Computed values

At the PET-MAD-S 1.6 (machine-learned potential) level, cubic GaP (under 0.5 GPa pressure) shows a mean lattice thermal conductivity at 300 K of 100.4 W/(m K) and a mean lattice thermal conductivity at 300 K with a single isotope of each element of 110.5 W/(m K). When GaP (F-43m) at ambient pressure is measured, the thermal conductivity is 110 W/(m K) (300 K).
According to PET-MAD-S 1.6 (machine-learned potential), 2H-SiC (P6₃mc) (+2.25% [0001]/[11-20] shear strain) has a mean lattice thermal conductivity at 300 K of 464.8 W/(m K), a lattice thermal conductivity across the c axis at 300 K of 486.0 W/(m K), a lattice thermal conductivity along the c axis at 300 K of 422.6 W/(m K) and a mean lattice thermal conductivity at 300 K with a single isotope of each element of 509.9 W/(m K). In the lab, SiC (4H, P63mc) shows a thermal conductivity of 4.9 W/(cm K), or 490 W/(m K) (very high purity, lightly n-type). In the lab, unstrained SiC (4H, P63mc) shows a thermal conductivity of 345 W/(m K) (single crystal, along c, 300 K, semi-insulating). In the lab, unstrained SiC (6H, P63mc) shows a thermal conductivity of 4.9 W/(cm K) (in the basal plane, 298 K).